tetragonal Ti₄WZn₃ (P4/mmm) / r2SCAN / ρ(300 K): 38.1 uOhm cm
tetragonal ZnAl₃ (I4/mmm) / PBEsol / ρ(300 K): 3.6 uOhm cm
orthorhombic ZrVNb₂N₄ (Pmm2), at the lattice parameters of ZrTaNb₂N₄ / r2SCAN / ρ(300 K): 78.4 uOhm cm
CoTe2 (P-3m1) / r2SCAN / ρ(300 K): 26.4 uOhm cm